* slab model of the monoclinic HfO₂ (1̄11) surface (P21/c, free-standing, 6 cation layers), clean surfaces, 2 Sc substituting for Hf and 1 O vacancy per 44 Å² cell, dopants in the surface cation layer: r2SCAN+rVV10 (remark: not checked against measurements) solution energy (taking up bixbyite Sc2O3 and giving off monoclinic HfO2) 0.024 eV per Sc, change in the vacuum level difference across the slab relative to the undoped slab (surface closer to the dopants minus surface farther away) -0.84 eV